Computed values

## (0001) Ni2O3 surface (R-3c), 4.4 Å film
PBE results
electron affinity: 5.00 eV

## In2O3 (C2/m), (100) surface, 17.4 Å film
PW91 results
ionization energy: 6.40 eV
lab value: In2O3 (Ia-3): ionisation energy = 8.15 eV

## 1T-SnSe2 (P-3m1), freestanding sheet, 3 layers
LDA results
computed smallest direct gap: 0.796 eV
lab value: bulk SnSe2 (CdI2 type, P-3m1): smallest direct gap = 1.97 eV (single crystal, 77 K, allowed direct transitions, optical absorption edge)

## hcp Al (P6_3/mmc)
PW91 results
density of states within about 0.4 eV of the Fermi level: 0.411 states/eV per atom

## MgZn3I8 (P-3m1)
PET-MAD-S 1.6+D3(BJ) (machine-learned potential) results
elastic constant C44: 6.25 GPa
highest zone-centre vibration of the computed cell: 232.6 cm⁻¹
energy of mixing from MgI2 and ZnI2 in the P-3m1 structure: 2.531 meV/atom
Poisson's ratio (Hill average): 0.265

## (110) B2 CoFe surface, 4.0 Å film
PBE results
work function: 4.44 eV

## In (Im-3m), (110) surface, 13.4 Å film
PBE results
mean distance to the nearest neighbour: 3.286 Å
distance between the film's outermost nuclei: 10.77 Å
shortest distance between two atoms: 3.286 Å

## HfTi2Nb3CN5 (Cm)
PBEsol results
density: 8.446 g/cm³
mean distance to the nearest neighbour: 2.131 Å
lattice constant a: 13.45 Å
lattice constant b: 3.085 Å
lattice constant c: 6.182 Å
β of the conventional cell: 103.2 °

## In3Se2S, freestanding sheet
HSE06@PBE results
computed band gap: 2.56 eV

## Ni, (11-20)-cut slab, about 8 Å thick, with Co for the outermost Ni
PBE results
mean distance to the nearest neighbour: 2.385 Å
height between the outermost atoms: 6.005 Å
distance from a replaced site to the nearest atom of the rest of the film: 2.379 Å

## VMoN2 (P-3m1), (10-10) surface, 7.3 Å film
PET-OMat-S (machine-learned potential) results
surface energy: 1.96 J/m²

## W2Ta2SeSTe6 (Pm)
MACE-MPA-0 (machine-learned potential) results
bulk modulus: 23 GPa

## Ni3Sb (Pmmn), (100) surface, 4.3 Å film
PBE results
work function: 4.53 eV

## SnGe3 (P3m1)
PBEsol results
volume: 25.7 Å³ per atom

## MnO (R-3m), N substituting for O, 1 in 14
PW91 results
remark: doubtful: it includes the strain energy of another functional's geometry
substitution energy: 2.80 eV

## Ta4Ti2NbVB8 (C2/m)
WC results
density of states within about 0.4 eV of the Fermi level: 0.253 states/eV per atom